Computed values

We ran DFT (r2SCAN) on α-Ga$_2$O$_3$ in space group R-3c with Si on 1.56% of its Ga sites, N(Si) = 6.5×10²⁰ cm⁻³ (periodic array of neutral dopants, at the undoped r2SCAN lattice, site symmetry 3) (remark: not checked against measurements) and found that its mean Si nearest-neighbour bond length is 1.829 angstrom, its shortest Si nearest-neighbor distance is 1.767 angstrom, its longest bond distance from Si to its first coordination shell is 1.891 angstrom, its displacement of the Si atom from its ideal lattice site is 0.12 angstrom and its mean nearest-neighbour distance at the substitution site in the pristine host is 1.999 angstrom.
When AlSb (F-43m) with Si on 1.56% of the Al sites (2.7×10²⁰ cm⁻³) (periodic array of neutral dopants, at the undoped r2SCAN+rVV10 lattice, site symmetry -43m) is calculated with DFT (r2SCAN) (remark: not checked against measurements), the mean Si nearest-neighbour bond length is 2.661 angstrom, the displacement of the Si atom from its ideal lattice site is 0.00 angstrom and the mean nearest-neighbour distance at the substitution site in the pristine host is 2.667 angstrom.